crystal; symmetry; system; functional; remark; result
Al2SbAs; #115; tin dopant on an arsenic site (SnAs), ordered alloy, chemical potentials referenced to the elemental phases; HSE06 hybrid DFT; not checked against measurements; "midgap formation energy 2.06 eV; favored charge state for the Fermi level at the gap center -1 e; formation energy at the VBM for charge state 0 2.40 eV; formation energy at the VBM for charge state -1 2.73 eV"
monoclinic arsenic triselenide; -; tellurium dopant on a selenium site (TeSe), Wyckoff site 4e with 2 As neighbors at an average distance of 2.45 Å, chemical potentials set to those of the pure elements; rev-vdW-DF2 with HSE06 band edges; not checked against measurements; "midgap formation energy 0.20 eV; favored charge state for the Fermi level at the gap center 0.00 e"